crystal  case  theory  remark  C_Q(¹⁷O) [MHz]
InGaZnO$_{4}$ quenched into the amorphous state at 270 K ps⁻¹  O atom (bonded to 2 In, 1 Ga and 1 Zn at 1.89 to 2.21 Å), no defects, quench #8  HSE06 on r²SCAN geometries  such values missed their lab check; a learned potential made the glass  2.92